| crystal | symmetry | system | theory | remark | result |
|---|---|---|---|---|---|
| bond scission in a free Mo(CO)₂(N₂) molecule to form Mo(CO)(N₂) and CO | - | - | PBE0-D3(BJ)//ωB97X-D3(BJ) | not checked against measurements; a ground state's spin is unsure | bond dissociation energy (BDE) at 0 K 2.36 eV |
| gaseous RhCp(NH3)⁺ | - | doublet, cation of: ammine(cyclopentadienyl)rhodium | ωB97X-D3(BJ) | - | zero-point energy 3.365 eV |
| orthorhombic hafnium oxide | Pca2₁ | O vacancy, charge -1, spin 1/2, on the O site with 4 Hf at a mean 2.18 Å, about C1 symmetry, nucleus: Hf with 6 O at 2.05 to 2.23 Å, 3.22 Å from the atom with the most spin | r²SCAN on HSE06 geometries | the electron may be partly the host's own | net unpaired spin inside the atomic Voronoi polyhedron 0.118 electrons |
| zinc-blende silicon carbide | - | substitutional Be on the Si site, charge -1, 1 unpaired electron | DFT (r2SCAN) | - | off-centre shift of beryllium relative to the lattice site 0.23 Å |
| α-gallium nitride | - | interstitial Ru, net spin 0 μB at charge +2 and 1 μB at charge +1 | hybrid DFT (HSE06) | one charge is never the lowest (negative U); such values missed their lab check | ΔE_rel at q = +2, initial geometry q = +1 0.96 eV; dimensionless Huang–Rhys coupling constant S for the defect relaxing in charge state +2 from its charge +1 geometry 26; effective vibrational quantum ħΩ at charge +2 along the generalized coordinate Q between charge states +2 and +1 33 meV; effective vibrational quantum ħΩ at charge +1 along the generalized coordinate Q between charge states +2 and +1 30 meV; PL band width W(0 K) for hole capture by the +1 state 0.46 eV |
| substrate-free Hf₀.₅Zr₀.₅O₂ film 12 cation layers thick, cut parallel to the (1̄01) plane of the monoclinic P21/c crystal | - | Hf and Zr in alternate planes, bare | r²SCAN+rVV10 | not checked against measurements | avg. bond length of surface O (CN = 2) 2.01 Å; average Bader charge of 2-fold coordinated surface O -1.27 e; avg. bond length of surface O (CN = 3) 2.11 Å; average Bader charge of 3-fold coordinated surface O -1.31 e |
| InGaZnO₄ (amorphous, quench rate = 270 K/ps) | - | O atom (of those within 4 Å) whose 1s level changes most at an O vacancy (charge 0) | r²SCAN with a full core hole | such values missed their lab check; a learned potential made the glass; some sites aren't minima in HSE06; some sites include a lasting rearrangement of the glass | O K-edge XANES centroid energy (max. of 16 sites, range 528–548 eV, broadening 1 eV, calibrated to the expt. ZnO peak) 538.85 eV; dispersion (1 s.d.) of oxygen K-edge X-ray absorption centroids across 16 sites 0.20 eV; mean change in the oxygen K-edge X-ray absorption onset energy of the same atom on introducing the defect (16 sites) -0.39 eV; change in onset energy of an atom's O K-edge absorption on introducing the defect, lowest of 16 sites -0.98 eV; O K-edge absorption onset shift relative to the same atom without the defect, maximum over 16 sites 0.00 eV; 1σ dispersion of the change in onset position of the oxygen K absorption edge over 16 sites 0.27 eV |
| wurtzite AlN | P63mc | interstitial H, charge -1, C3v symmetry, local vibrational mode: the 2nd highest of 2 | DFT (r2SCAN) | - | harmonic frequency shift on replacing the defect's hydrogen with deuterium -372.1 cm^-1; harmonic frequency ratio r = ω(H)/ω(D) for deuterium substitution of the defect's hydrogen 1.368 |